Simulation summary

* tetragonal Ti2ScO in P4/nmm: r²SCAN crystal density 4.51 g/cm^3, decomposition energy ΔEd (compound minus competing phases) 51 meV per atom, atomisation energy per atom 5.62 eV per atom, DOS at the Fermi level 0.78 per eV per atom